First-principles data

We ran rev-vdW-DF2//r2SCAN+rVV10 on the reaction RuO4 → RuO3* + O* at a full inhibitor layer of diethyl sulfide (bound by Et2S → C2H5S* + C2H5*; 2.2 per nm²) on bare TiN(100) (1.78 nm² cell) (remark: not checked against measurements; other bonds change too) and found that its reaction energy (from the separated reactants to the adsorbed products) is -5.09 eV.

We ran ωB97M-V//r2SCAN+rVV10 on the reaction Ru(PhEt)(Et-chd) → Ru(PhEt)* + Et-chd (Ru(PhEt)(Et-chd) = (1-ethyl-1,4-cyclohexadiene)(ethylbenzene)ruthenium) on bare amorphous HfO2 (1.19 nm² cell) (remark: not checked against measurements; one patch of a glass that a learned potential made) and found that its reaction energy (from the separated reactants to the adsorbed products) is -1.53 eV, its reaction energy (from the separated reactants to the separated products) is -0.51 eV and its desorption energy of the gaseous product is 1.01 eV.

We ran rev-vdW-DF2//r2SCAN+rVV10 on the reaction HfCl4 → HfCl4* (between the inhibitors) at a full inhibitor layer of phenylphosphonic acid (bound by PhPO3H2 → PC6H6O3* + ½ H2; 4.7 per nm²), less one molecule per cell, on clean Cu(111) (A = 1.48 nm² per cell) (remark: not checked against measurements; the inhibitors move aside, over an unknown barrier) and found that its reaction energy (from the separated reactants to the adsorbed products) is -1.71 eV.

When the reaction [C7H5O2]* + Ru(tmm)(CO)3 → [C7H5O2]Ru(tmm)(CO)2* + CO (Ru(tmm)(CO)3 = tricarbonyl(trimethylenemethane)ruthenium) at a full inhibitor layer of benzoic acid (bound by PhCOOH + OH* → C7H5O2* + H2O; 3.4 per nm²), less one molecule per cell, on amorphous SiO$_{2}$ film surface with an areal OH density of 4.1/nm² (A = 1.45 nm² per cell) is calculated with HSE06-D3(BJ)//r2SCAN+rVV10 (remark: not checked against measurements; one patch of a glass that a learned potential made; the slab has a lower form), the reaction energy (from the separated reactants to the adsorbed products) is 0.48 eV and the reaction energy (from the separated reactants to the separated products) is 0.63 eV.